First-principles data

With LAK with a full core hole on r2SCAN geometries, we obtain for an O atom (neighbours Zn at 2.03 Å (which has 4 O), In at 2.16 Å (5 O), In at 2.17 Å (6 O), In at 2.31 Å (5 O)) in amorphous InGaZnO4 (cooled at 3 K/ps) (defect-free, quenched sample 7, 1 eV broadening, energy scale calibrated to ZnO's measured peak) (remark: not checked against measurements; a learned potential made the glass) an O K-edge peak absorption cross section (single peak) of 1.04 Mb.

Calculations on an O atom (neighbours Ga at 1.88 Å (which has 5 O), In at 2.08 Å (5 O), In at 2.10 Å (6 O)) in amorphous multicomponent oxide with In, Ga and Zn cations in a mole ratio of 3:2:1 (defect-free, quenched sample 8, 1 eV broadening, energy scale calibrated to ZnO's measured peak) with r2SCAN with half a core hole (remark: not checked against measurements; a learned potential made the glass) yield an O K-edge XAS peak cross-section (1st of 4 peaks) of 0.84 Mb, an oxygen K-edge photoabsorption cross section at peak 2 of 4 of 0.91 Mb, an O K-edge XANES peak cross-section (peak 3 of 4) of 0.81 Mb and an oxygen K-edge X-ray absorption cross section at peak 4 of 4 of 1.08 Mb.

Calculations on an O atom (of a hydroxyl; neighbours In at 2.14 Å (which has 5 O), In at 2.37 Å (6 O), In at 2.43 Å (5 O); H at 0.986 Å; 0.99 Å from the defect) at interstitial H (charge +1; as a hydroxyl; nearest metals In at 2.5 Å, In at 2.6 Å, In at 2.8 Å, In at 2.9 Å and Ga at 3.1 Å) in amorphous multicomponent oxide with In, Ga and Zn cations in a mole ratio of 2:3:1 (1 eV broadening, energy scale calibrated to ZnO's measured peak) with r2SCAN with half a core hole (remark: not checked against measurements; a learned potential made the glass) yield an O K-edge XAS peak cross-section (1st of 2 peaks) of 0.82 Mb and an oxygen K-edge photoabsorption cross section at peak 2 of 2 of 1.55 Mb.

Calculations on an O atom (neighbours Ga at 1.88 Å (which has 4 O), Ga at 1.91 Å (4 O), In at 2.18 Å (5 O), In at 2.26 Å (5 O)) in In-Ga-O in the amorphous phase (In:Ga at. ratio 1:1) (defect-free, quenched sample 8, 1 eV broadening, energy scale calibrated to ZnO's measured peak) with r2SCAN with half a core hole (remark: not checked against measurements; a learned potential made the glass) yield an O K-edge XAS peak cross-section (1st of 2 peaks) of 1.28 Mb and an oxygen K-edge photoabsorption cross section at peak 2 of 2 of 0.86 Mb.

With LAK with a full core hole on r2SCAN geometries, we obtain for an O atom (neighbours Ga at 1.80 Å (which has 4 O), Ga at 1.83 Å (4 O), Ga at 2.00 Å (5 O)) in In-Ga-O in the amorphous phase (In:Ga at. ratio 1:5) (defect-free, quenched sample 7, 1 eV broadening, energy scale calibrated to ZnO's measured peak) (remark: not checked against measurements; a learned potential made the glass) an O K-edge XAS peak cross-section (1st of 4 peaks) of 0.99 Mb, an oxygen K-edge photoabsorption cross section at peak 2 of 4 of 0.93 Mb, an O K-edge XANES peak cross-section (peak 3 of 4) of 0.81 Mb and an oxygen K-edge X-ray absorption cross section at peak 4 of 4 of 0.42 Mb.

Calculations on an O atom (neighbours Ga at 1.93 Å (which has 4 O), Zn at 2.02 Å (4 O), Zn at 2.02 Å (4 O), In at 2.11 Å (4 O); 3.98 Å from the defect) at an O vacancy (charge 0; the missing O was bonded to 1 In, 2 Ga and 1 Zn; nearest metals In at 1.6 Å, Ga at 2.0 Å, Zn at 2.1 Å, Ga at 2.2 Å and Zn at 3.6 Å) in amorphous multicomponent oxide with In, Ga and Zn cations in a mole ratio of 1:3:2 (1 eV broadening, energy scale calibrated to ZnO's measured peak) with r2SCAN with a full core hole (remark: not checked against measurements; a learned potential made the glass) yield an O K-edge XAS peak cross-section (1st of 4 peaks) of 0.93 Mb, an oxygen K-edge photoabsorption cross section at peak 2 of 4 of 1.10 Mb, an O K-edge XANES peak cross-section (peak 3 of 4) of 0.71 Mb and an oxygen K-edge X-ray absorption cross section at peak 4 of 4 of 0.54 Mb.

Calculations on an O atom (neighbours Ga at 1.80 Å (which has 4 O), Ga at 1.87 Å (4 O), Ga at 2.07 Å (5 O)) in Ga-Zn-O in the amorphous phase (Ga:Zn at. ratio 2:1) (defect-free, quenched sample 5, rearranged to a lower form, 1 eV broadening, energy scale calibrated to ZnO's measured peak) with r2SCAN with a full core hole (remark: not checked against measurements; a learned potential made the glass) yield an O K-edge XAS peak cross-section (1st of 3 peaks) of 0.88 Mb, an oxygen K-edge photoabsorption cross section at peak 2 of 3 of 0.83 Mb and an O K-edge XANES peak cross-section (peak 3 of 3) of 0.95 Mb.

With LAK with a full core hole on r2SCAN geometries, we obtain for an O atom (neighbours Ga at 1.83 Å (which has 4 O), Zn at 1.90 Å (4 O), Zn at 1.96 Å (5 O)) in Ga-Zn-O in the amorphous phase (Ga:Zn at. ratio 1:2) (defect-free, quenched sample 3, 1 eV broadening, energy scale calibrated to ZnO's measured peak) (remark: not checked against measurements; a learned potential made the glass) an O K-edge XAS peak cross-section (1st of 3 peaks) of 1.17 Mb, an oxygen K-edge photoabsorption cross section at peak 2 of 3 of 0.51 Mb and an O K-edge XANES peak cross-section (peak 3 of 3) of 0.41 Mb.

Calculations on an O atom (neighbours Zn at 1.90 Å (which has 4 O), Zn at 1.92 Å (4 O), Zn at 1.99 Å (4 O), In at 2.19 Å (5 O)) in amorphous multicomponent oxide with In, Ga and Zn cations in a mole ratio of 2:1:3 (defect-free, quenched sample 7, 1 eV broadening, energy scale calibrated to ZnO's measured peak) with r2SCAN with half a core hole (remark: not checked against measurements; a learned potential made the glass) yield an O K-edge peak absorption cross section (single peak) of 1.30 Mb.

With r2SCAN with half a core hole, we obtain for an O atom (neighbours Zn at 1.98 Å (which has 4 O), Zn at 2.00 Å (4 O), In at 2.15 Å (5 O), In at 2.25 Å (6 O); 2.56 Å from the defect) at an O vacancy (charge 0; the missing O was bonded to 1 In and 2 Zn; nearest metals Zn at 1.6 Å, Zn at 1.6 Å, In at 2.1 Å, Zn at 2.8 Å and In at 3.0 Å) in amorphous multicomponent oxide with In, Ga and Zn cations in a mole ratio of 1:1:2 (1 eV broadening, energy scale calibrated to ZnO's measured peak) (remark: not checked against measurements; a learned potential made the glass) an O K-edge XAS peak cross-section (1st of 2 peaks) of 0.78 Mb and an oxygen K-edge photoabsorption cross section at peak 2 of 2 of 1.04 Mb.

Calculations on an O atom (neighbours Zn at 1.95 Å (which has 4 O), Zn at 1.97 Å (4 O), In at 2.13 Å (6 O), In at 2.21 Å (6 O)) in amorphous multicomponent oxide with In, Ga and Zn cations in a mole ratio of 2:1:1 (defect-free, quenched sample 5, 1 eV broadening, energy scale calibrated to ZnO's measured peak) with LAK with a full core hole on r2SCAN geometries (remark: not checked against measurements; a learned potential made the glass) yield an O K-edge XAS peak cross-section (1st of 2 peaks) of 1.09 Mb and an oxygen K-edge photoabsorption cross section at peak 2 of 2 of 0.88 Mb.

With r2SCAN with half a core hole, we obtain for an O atom (neighbours Zn at 1.95 Å (which has 4 O), Ga at 1.96 Å (3 O), Zn at 1.98 Å (4 O), In at 2.21 Å (5 O); 3.21 Å from the defect) at an O vacancy (charge 0; the missing O was bonded to 1 Ga and 2 Zn; nearest metals Zn at 1.3 Å, Ga at 1.6 Å, Ga at 2.8 Å, Zn at 2.9 Å and Zn at 3.4 Å) in amorphous multicomponent oxide with In, Ga and Zn cations in a mole ratio of 1:3:6 (1 eV broadening, energy scale calibrated to ZnO's measured peak) (remark: not checked against measurements; a learned potential made the glass) an O K-edge peak absorption cross section (single peak) of 1.31 Mb.

With r2SCAN with half a core hole, we obtain for an O atom (of a hydroxyl; neighbours In at 2.17 Å (which has 6 O), In at 2.25 Å (6 O), In at 2.25 Å (5 O); H at 0.987 Å; 0.99 Å from the defect) at interstitial H (charge +1; as a hydroxyl; nearest metals In at 2.6 Å, In at 2.7 Å, In at 2.7 Å, In at 2.8 Å and In at 2.8 Å) in In-Zn-O in the amorphous phase (In:Zn at. ratio 5:1) (1 eV broadening, energy scale calibrated to ZnO's measured peak) (remark: not checked against measurements; a learned potential made the glass) an O K-edge XAS peak cross-section (1st of 2 peaks) of 0.78 Mb and an oxygen K-edge photoabsorption cross section at peak 2 of 2 of 1.46 Mb.

Calculations on an O atom (neighbours In at 2.06 Å (which has 5 O), Ga at 2.06 Å (5 O), Ga at 2.07 Å (5 O), In at 2.23 Å (6 O)) in amorphous In-Ga oxide (In:Ga = 1:2) (defect-free, quenched sample 5, 1 eV broadening, energy scale calibrated to ZnO's measured peak) with r2SCAN with a full core hole (remark: not checked against measurements; a learned potential made the glass) yield an O K-edge XAS peak cross-section (1st of 3 peaks) of 1.16 Mb, an oxygen K-edge photoabsorption cross section at peak 2 of 3 of 0.65 Mb and an O K-edge XANES peak cross-section (peak 3 of 3) of 0.69 Mb.

Calculations on an O atom (neighbours In at 2.11 Å (which has 6 O), In at 2.14 Å (5 O), In at 2.15 Å (6 O), In at 2.25 Å (6 O)) in am-In$_2$O$_3$ (defect-free, quenched sample 6, 1 eV broadening, energy scale calibrated to ZnO's measured peak) with LAK with a full core hole on r2SCAN geometries (remark: not checked against measurements; a learned potential made the glass) yield an O K-edge XAS peak cross-section (1st of 2 peaks) of 1.29 Mb and an oxygen K-edge photoabsorption cross section at peak 2 of 2 of 0.65 Mb.

Calculations on an O atom (neighbours Ga at 1.83 Å (which has 4 O), Zn at 1.97 Å (4 O), Zn at 2.03 Å (5 O)) in amorphous Ga-Zn oxide (Ga:Zn = 1:1) (defect-free, quenched sample 8, rearranged to a lower form, 1 eV broadening, energy scale calibrated to ZnO's measured peak) with r2SCAN with half a core hole (remark: not checked against measurements; a learned potential made the glass) yield an O K-edge XAS peak cross-section (1st of 4 peaks) of 1.05 Mb, an oxygen K-edge photoabsorption cross section at peak 2 of 4 of 0.86 Mb, an O K-edge XANES peak cross-section (peak 3 of 4) of 0.82 Mb and an oxygen K-edge X-ray absorption cross section at peak 4 of 4 of 0.91 Mb.

With r2SCAN with a full core hole, we obtain for an O atom (neighbours In at 2.01 Å (which has 5 O), In at 2.08 Å (6 O); 3.85 Å from the defect) at an O vacancy (charge +2; the missing O was bonded to 2 In and 1 Ga; nearest metals Ga at 1.3 Å, In at 2.4 Å, In at 2.5 Å, Zn at 2.9 Å and In at 3.3 Å) in amorphous multicomponent oxide with In, Ga and Zn cations in a mole ratio of 10:1:1 (1 eV broadening, energy scale calibrated to ZnO's measured peak) (remark: not checked against measurements; a learned potential made the glass; includes a lasting rearrangement of the glass) an O K-edge XAS peak cross-section (1st of 4 peaks) of 1.03 Mb, an oxygen K-edge photoabsorption cross section at peak 2 of 4 of 0.69 Mb, an O K-edge XANES peak cross-section (peak 3 of 4) of 0.39 Mb and an oxygen K-edge X-ray absorption cross section at peak 4 of 4 of 0.57 Mb.

Calculations on an O atom (neighbours Zn at 1.98 Å (which has 4 O), In at 2.16 Å (6 O), In at 2.19 Å (6 O), In at 2.30 Å (6 O)) in amorphous In-Zn oxide (In:Zn = 2:1) (defect-free, quenched sample 6, 1 eV broadening, energy scale calibrated to ZnO's measured peak) with LAK with a full core hole on r2SCAN geometries (remark: not checked against measurements; a learned potential made the glass) yield an O K-edge XAS peak cross-section (1st of 4 peaks) of 1.14 Mb, an oxygen K-edge photoabsorption cross section at peak 2 of 4 of 0.67 Mb, an O K-edge XANES peak cross-section (peak 3 of 4) of 0.68 Mb and an oxygen K-edge X-ray absorption cross section at peak 4 of 4 of 0.35 Mb.

Calculations on an O atom (neighbours Zn at 1.88 Å (which has 4 O), Ga at 1.88 Å (4 O), Ga at 1.90 Å (5 O); 2.03 Å from the defect) at an O vacancy (charge +2; the missing O was bonded to 1 In, 2 Ga and 1 Zn; nearest metals Ga at 1.9 Å, Zn at 2.2 Å, In at 2.3 Å, Ga at 2.4 Å and Ga at 3.5 Å) in amorphous multicomponent oxide with In, Ga and Zn cations in a mole ratio of 1:4:1 (1 eV broadening, energy scale calibrated to ZnO's measured peak) with LAK with a full core hole on r2SCAN geometries (remark: not checked against measurements; a learned potential made the glass; includes a lasting rearrangement of the glass) yield an O K-edge XAS peak cross-section (1st of 3 peaks) of 1.22 Mb, an oxygen K-edge photoabsorption cross section at peak 2 of 3 of 0.71 Mb and an O K-edge XANES peak cross-section (peak 3 of 3) of 0.52 Mb.

Calculations on an O atom (neighbours Ga at 1.84 Å (which has 5 O), In at 2.06 Å (7 O), In at 2.13 Å (6 O)) in In-Ga-O in the amorphous phase (In:Ga at. ratio 2:1) (defect-free, quenched sample 2, 1 eV broadening, energy scale calibrated to ZnO's measured peak) with LAK with a full core hole on r2SCAN geometries (remark: not checked against measurements; a learned potential made the glass) yield an O K-edge XAS peak cross-section (1st of 5 peaks) of 0.85 Mb, an oxygen K-edge photoabsorption cross section at peak 2 of 5 of 0.73 Mb, an O K-edge XANES peak cross-section (peak 3 of 5) of 0.66 Mb, an oxygen K-edge X-ray absorption cross section at peak 4 of 5 of 0.68 Mb and an oxygen K-edge X-ray absorption cross section at peak 5 of 5 of 0.45 Mb.

Calculations on an O atom (neighbours Ga at 1.83 Å (which has 4 O), Ga at 1.91 Å (5 O), Zn at 2.03 Å (5 O)) in Ga-Zn-O in the amorphous phase (Ga:Zn at. ratio 5:1) (defect-free, quenched sample 6, 1 eV broadening, energy scale calibrated to ZnO's measured peak) with r2SCAN with half a core hole (remark: not checked against measurements; a learned potential made the glass) yield an O K-edge XAS peak cross-section (1st of 4 peaks) of 1.25 Mb, an oxygen K-edge photoabsorption cross section at peak 2 of 4 of 0.95 Mb, an O K-edge XANES peak cross-section (peak 3 of 4) of 0.68 Mb and an oxygen K-edge X-ray absorption cross section at peak 4 of 4 of 0.51 Mb.

With r2SCAN with half a core hole, we obtain for an O atom (neighbours Zn at 1.96 Å (which has 4 O), Zn at 2.09 Å (4 O), In at 2.19 Å (6 O), In at 2.21 Å (6 O)) in amorphous In-Zn oxide (In:Zn = 1:2) (defect-free, quenched sample 3, 1 eV broadening, energy scale calibrated to ZnO's measured peak) (remark: not checked against measurements; a learned potential made the glass) an O K-edge XAS peak cross-section (1st of 2 peaks) of 1.35 Mb and an oxygen K-edge photoabsorption cross section at peak 2 of 2 of 0.83 Mb.

With LAK with a full core hole on r2SCAN geometries, we obtain for an O atom (neighbours Zn at 1.96 Å (which has 4 O), Zn at 1.97 Å (4 O), Zn at 2.04 Å (4 O), Zn at 2.05 Å (4 O)) in amorphous Ga-Zn oxide (Ga:Zn = 1:5) (defect-free, quenched sample 6, 1 eV broadening, energy scale calibrated to ZnO's measured peak) (remark: not checked against measurements; a learned potential made the glass) an O K-edge XAS peak cross-section (1st of 4 peaks) of 1.14 Mb, an oxygen K-edge photoabsorption cross section at peak 2 of 4 of 1.14 Mb, an O K-edge XANES peak cross-section (peak 3 of 4) of 0.44 Mb and an oxygen K-edge X-ray absorption cross section at peak 4 of 4 of 0.54 Mb.